Calculated properties

* HfS2 on MoO3: HSE06 with r²SCAN's spin-orbit shift (remark: unreliable, as it has next to no gap) calculated energy gap of the bottom layer 3.037 eV, calculated energy gap of the top layer 2.007 eV